Calculated properties

Crystal; Symmetry; Case; Theory; Remark; Result
H interstitial in 2:1:1 (In:Ga:Zn) amorphous In-Ga-Zn oxide; -; number of atoms: 171, sample index: 8, Fermi level: CBM, reference: ½H2; HSE06 (relaxed in HSE06); "a learned potential made the glass; not checked against measurements"; "formation energy at the most stable site in charge state +1 -1.42 eV; minimum formation energy across sites in the -1 charge state, excluding non-hydride configurations at -1 0.84 eV"
single Al adatom at an In-substituted B-type step of Al(111), with every second edge atom replaced by In; -; -; transition-state theory on r2SCAN+rVV10; "this method missed its lab check on barriers; the adatom is metastable, as it's lower once it enters or rearranges the surface; the added element's arrangement is assumed; the prefactor is assumed, and may be tenfold off; only a scale, as the barrier is under 3 kT"; rate constant k(400 °C) per path for descent of the step by the exchange mechanism 1.7e+11 s⁻¹
SiO2/4H-SiC (polar faces); -; "Si atom (bonded to 3 O at 1.61 to 1.64 Å and 1 C at 1.87 Å; 3.8 Å from the defect's centre; 1.2 Å into the amorphous SiO2 from the interface at the C face (000-1) of 4H-SiC) at interstitial H (charge +1; at the interface at the C face (000-1) of 4H-SiC) in a stack"; r2SCAN ΔSCF on HSE06 geometries; "atoms' shifts narrowly missed their lab check; one small model of the interface; the frozen core made Si's shifts 12% too large in test molecules; includes this model's interface dipole"; Si 2p XPS peak shift toward higher binding energy relative to the mean line inside defect-free 4H-SiC 2.44 eV
amorphous 2:1:3 indium-gallium-zinc oxide; -; "O atom (bonded to 1 Ga and 3 Zn; 3.42 Å from the defect) at an O vacancy (charge 0; the missing O was bonded to 1 In and 2 Zn; nearest metals In at 1.2 Å, Zn at 2.3 Å, Zn at 2.4 Å, In at 3.0 Å and Zn at 3.1 Å)"; DFT-r2SCAN; "such values missed their lab check; a learned potential made the glass; includes a lasting rearrangement of the glass"; "¹⁷O quadrupole coupling constant (C_Q) 3.58 MHz; quadrupolar asymmetry 0.46"
monoclinic O2Zr; P21/c; point defect Te(O), 4-coordinate O site, mean O–Zr bond length 2.21 Å, spin-only moments 0 μB (charge +4) and 1 μB (charge +3); HSE06 + one-dimensional multiphonon theory; "it has rearranged away from the named sites; one charge is never the lowest (negative U); an unsure charge correction; from an extrapolated curve; other routes probably dominate; such values missed their lab check badly, and real capture can be far faster"; "direct nonradiative multiphonon electron capture cross section at T = 300 K, initial charge state +4 1.3e-15 cm²; direct nonradiative multiphonon electron capture cross section at T = 150 K, initial charge state +4 9.7e-16 cm²; direct nonradiative multiphonon electron capture cross section at T = 450 K, initial charge state +4 2.3e-15 cm²; nonradiative electron capture coefficient at 300 K, direct multiphonon emission, for a center initially in charge state +4 8.9e-09 cm³/s; apparent activation energy for thermally activated electron capture, from σn(T) near 300 K, capture at charge +4 0.03 eV"
amorphous SiO2 with 4.1 OH/nm²; -; "reaction O-H* + Hf(NMe2)4 → O-Hf(NMe2)3* + HNMe2 (Hf(NMe2)4 = tetrakis(dimethylamido)hafnium) at a full inhibitor layer of dichlorodimethylsilane (bound by SiMe2Cl2 + H* → SiC2H6Cl* + HCl; 2.8 per nm²), less one molecule per cell,, slab cell with a surface area of 1.45 nm²"; optB88-vdW//r2SCAN+rVV10; "not checked against measurements; one patch of a glass that a learned potential made; the slab has a lower form"; "ΔE_rxn (separated reactants → adsorbed products) -2.10 eV; reaction energy from the separated reactants to the separated products -1.42 eV"
NiSi; Pnma; suspended 1 nm diameter [010]-oriented nanowire, 22 atoms per unit cell, composition Ni11Si11; DFT-r2SCAN; not checked against measurements; "per-atom excess energy E_exc vs. bulk (0 K) 0.657 eV per atom; excess energy per unit nominal surface area at 0 K 2.21 J m⁻²"
the reaction AlHI* → AlI* + H* on Al/Ni-terminated NiAl(110); -; -; optB88-vdW//rev-vdW-DF2; the same calculation in rev-vdW-DF2 missed its lab check; activation energy from the adsorbed reactant 0.08 eV
β-Ga2O3; C2/m; point defect C(i), most stable configuration of each charge state; DFT-r2SCAN; not checked against measurements; "lowest eigenvalue of the elastic dipole tensor in charge state +4, with the Fermi level at the VBM (positive for lattice expansion) 6.2 eV; intermediate principal value of the elastic dipole tensor (positive = expansive) for charge state +4, Fermi level at the VBM 19.5 eV; elastic dipole tensor, max. principal value (q = +4, EF at VBM, > 0 for expansion) 24.6 eV"
polar orthorhombic (Pca21) Hf0.5Zr0.5O2 with La on 6.25% of the cation sites and compensating vacancies on 1.56% of the O sites; -; (111) film, εxx = εyy = -3%, single SQS cell (Hf15Zr15La2O63); r2SCAN+rVV10; -; "volume/cation 33.23 Å3; avg. polar displacement of anions vs. ideal fluorite lattice sites 0.273 Å; in-plane film stress, averaged over the two in-plane directions (tensile > 0) -11.7 GPa"
Ta-site Na in amorphous Ta36Si14N50; -; site-averaged; DFT-r2SCAN; "not checked against measurements; a learned potential made the glass; only 1 site gave a value"; site-substitution energy against elemental bulk Na and Ta 0.89 eV
ZnInGaO4; R3m; vacancy on O's site, ordered model, (1 Ga + 3 Zn)-coordinated O site, neutral, 1e20 defects/cm³; r2SCAN + T-matrix and Boltzmann transport; "this method missed its lab check; the real, disordered material conducts heat much less well; a lower structure may have been missed; this charge state may not be the stable one"; "mean defect-induced phonon scattering rate at 0.5 THz 0.051 ns⁻¹; mean defect-induced phonon scattering rate at 1 THz 0.89 ns⁻¹; mean defect-induced phonon scattering rate at 1.5 THz 6.7 ns⁻¹; mean defect-induced phonon scattering rate at 2 THz 68 ns⁻¹; mean defect-induced phonon scattering rate at 3 THz 67 ns⁻¹; mean defect-induced phonon scattering rate at 4 THz 76 ns⁻¹"
4H-CSi; -; H(i)-C(i), 4H polytype, charge 0, spin 1/2, about Cs symmetry, nucleus: Si with 4 C at 1.78 to 1.90 Å, 1.78 Å from the atom with the most spin; DFT-HSE06; -; "spin-up minus spin-down electron count in the atom's Voronoi cell 0.031 electrons; spin-up minus spin-down s occupation in the atom's PAW sphere -0.003 electrons; atomic p spin population ρp (PAW sphere) -0.004 electrons; atomic d spin population ρd (PAW sphere) 0.015 electrons"
hexagonal GaN; -; point defect O(i), most stable configuration of each charge state; DFT-HSE06; not checked against measurements; "P_min (q = 0), lowest principal value of the elastic dipole tensor Pij (P > 0 for expansion) 7.3 eV; intermediate principal elastic dipole component, charge 0 (sign convention: positive = expansive) 12.8 eV; highest principal component of the elastic dipole tensor, P_max (charge state 0, positive for expansion of the host) 18.9 eV"
gaseous SiH(iPr); -; name: hydrido(isopropyl)silicon; ωB97M-V//ωB97X-D3(BJ); not checked against measurements; ionization energy (adiabatic) 7.92 eV
regular Si-Si bond with added 2 F near the interface of SiO2 on Si(001) (model 3); -; in the silicon, 1.6 Å away from interface 1; HISS; "one site in one model; not checked against measurements"; "passivation reaction energy referenced to molecular F2 (EF at Si mid-gap, negative = exothermic) -8.13 eV; passivation reaction energy (negative if exothermic) from 2 HF, releasing H2 (Fermi level at mid-gap of Si) -2.05 eV"